Task: estimate the r²SCAN result for the CoSn2 (211) surface [I4/mcm].
Answer: WF 4.38 eV

Q: What does r²SCAN give for the CsSc3Pt2Sn (001) surface [I4/mmm]?
A: The WF is 1.21 eV.

Task: estimate the r²SCAN result for the (2-1-12) surface of MoAlSi [P3212].
Answer: WF 4.58 eV

Q: What does r²SCAN+rVV10 give for the (310) surface of Li5Bi4S9 [I4/mmm]?
A: The WF is 5.13 eV.